Simulation summary

r²SCAN predicts that Gd3CsNa2S6 in C2/m, monoclinic has a harmonic average of the effective mass of holes over crystal directions of 0.545 m0, a GH of 24.10 GPa, a Young's modulus (Voigt–Reuss–Hill average) of 61.15 GPa, a largest on-site spin moment of 6.996 Bohr magnetons, a Poisson's ratio (Voigt–Reuss–Hill average) of 0.269 and a speed of sound (longitudinal, polycrystalline) of 4.153 km/s.
r²SCAN gives Sn3GeRuP4 in P1, triclinic a harmonic average of the effective mass of holes over crystal directions of 1.235 m0, a highest phonon frequency at q = 0 for the cell used in the calculation of 373.7 cm^-1 and an excess enthalpy over a mechanical mixture of P1 Ge4RuP4 and P1 Sn4RuP4 of 27.11 meV/atom.
r²SCAN gives Mg4PAsI2 in P2/m, monoclinic a harmonic average of the effective mass of holes over crystal directions of 0.363 m0, a GH of 21.99 GPa, a Young's modulus (Voigt–Reuss–Hill average) of 56.73 GPa, a highest phonon frequency at q = 0 for the cell used in the calculation of 318.6 cm^-1, a Poisson's ratio (Voigt–Reuss–Hill average) of 0.290 and a speed of sound (longitudinal, polycrystalline) of 4.374 km/s.
LDA gives Ga3Al2AsP4 in Imm2 a harmonic average of the effective mass of holes over crystal directions of 0.239 m0.